Computed values

FeCoPCl (space group Pmm2) by r2SCAN+rVV10 => E_f 0.02 eV atom⁻¹
tetragonal Pb2SnTiO6 (space group P4mm) by DFT-LDA (remark: doubtful: it includes the strain energy of another functional's geometry) => E_f -2.15 eV atom⁻¹
tetragonal CsLiHgTe2 (space group I-4m2) by r2SCAN meta-GGA => E_f -0.93 eV atom⁻¹
tetragonal MgSc3Pt2 (space group P4/mmm) by SevenNet-0 (machine-learned potential) (remark: doubtful: it relaxed to a cell whose proportions differ from the given one's by over 8%) => E_f -0.94 eV atom⁻¹
orthorhombic Mn2BiSb3 (space group Fmm2) by MACE-MPA-0 (machine-learned potential) => E_f 0.10 eV atom⁻¹
monoclinic CsCdInP2 (space group C2/m) by PET-MAD-S 1.6 (machine-learned potential) => E_f -0.42 eV atom⁻¹
LuNi2 Laves phase (space group Fd-3m) by r2SCAN meta-GGA => E_f -0.47 eV atom⁻¹
tetragonal Na2SnMoN4 (space group I-4) by PET-OMat-S (machine-learned potential) => E_f -0.30 eV atom⁻¹
hexagonal MoAu7 (space group P-6m2) by r2SCAN meta-GGA => E_f 0.24 eV atom⁻¹
orthorhombic Ga3Al2P4Sb (space group Imm2) by SCAN (remark: doubtful: it includes the strain energy of another functional's geometry) => E_f -0.44 eV atom⁻¹
In5PAs3Sb (space group Imm2) by GGA-PBEsol => E_f -0.15 eV atom⁻¹
tetragonal Mo2B (space group I4/mcm) by RPA@r2SCAN => E_f -0.32 eV atom⁻¹ [measured: formation enthalpy = -106.8 kJ/mol, or -0.369 eV/atom (tetragonal)]
Sr2OSe (space group P4/nmm) by r2SCAN meta-GGA => E_f -2.62 eV atom⁻¹
monoclinic BaSrHfS4 (space group P21/m) by GGA-PBEsol => E_f -1.87 eV atom⁻¹
orthorhombic HfSe2 (space group Pnma) by PET-OMat-S (machine-learned potential) (remark: doubtful: it includes the strain energy of another functional's geometry) => E_f -1.08 eV atom⁻¹
CBr2OS (space group P21/c) by rVV10 => E_f -0.49 eV atom⁻¹
monoclinic Co2Pt3Ni3 (space group Cm) by GGA-PBEsol => E_f 0.00 eV atom⁻¹
A15 V3Al by HSE06 hybrid DFT => E_f -0.16 eV atom⁻¹
ZnBAsO5 (space group P3121) by SCAN+rVV10 (remark: doubtful: it includes the strain energy of another functional's geometry) => E_f -1.78 eV atom⁻¹
cubic MgV2S4 (space group Fd-3m) by GGA-PBEsol => E_f -1.01 eV atom⁻¹
hexagonal ZrNi6Zn (space group P-6m2) by r2SCAN meta-GGA => E_f -0.20 eV atom⁻¹
Mg2Zr2Pt3 (space group R-3m) by GGA-PBEsol => E_f -0.85 eV atom⁻¹
tetragonal VFe3 (space group I4/mmm) by N12 (remark: doubtful) => E_f -0.01 eV atom⁻¹
Y2NiPdSn (space group Imm2) by r2SCAN+rVV10 (remark: doubtful: it includes the strain energy of another functional's geometry) => E_f -0.80 eV atom⁻¹